DFT-PBEsol gives fergusonite YNbO4 (space group C2/c) a Debye temperature from elastic constants of 505.8 K.